First-principles data

Calculations on a free-standing (011) film of 6 cation layers cut from polar orthorhombic (Pca21) HfO2 (polar axis c, 1×2 cell, with 1 × (O²⁻ added on the positive face and O²⁻ taken off on the negative face) per 74 Å² cell) with LDA on r²SCAN+rVV10 geometries (remark: not checked against measurements) yield an E_surf (mean of both faces) of 1.85 J m⁻², an energy difference E − Em (m: bulk monoclinic P21/c phase) of 763.1 meV per cation, an energy of the uncleaved crystal above the bulk monoclinic phase (space group P21/c) of 48.6 meV per cation, a ΔE per added surface charge pair vs. the bare slab (ΔE < 0 is favorable) of -2.235 eV and a vacuum level difference between the polar faces (positive minus negative) of -0.60 eV.